Simulation summary

BaNi₂Al₉ (P6/mmm), substitutional Zn impurity at the Al site (Zn_Al) (2-fold site), 1 in 18 by GGA-PBEsol => mean density of states in a window of roughly ±0.4 eV centred on E_F 0.314 states/eV per atom